Calculated properties

r2SCAN molecular dynamics gives one impact of a neutral 25 eV H atom on clean (110) surface of molybdenum (perpendicular impact, aimed 0.87 Å laterally from a surface Mo atom at the very top and 0.84 Å from a deeper Mo atom 2.1 Å beneath the top, 0 K slab) (remark: one trajectory, not a mean; leaves out the loss to the electrons, which may be larger) a closest approach of the projectile to any Mo atom of 0.81 Å and a greatest recoil energy of any of the slab's Mo atoms of 0.93 eV.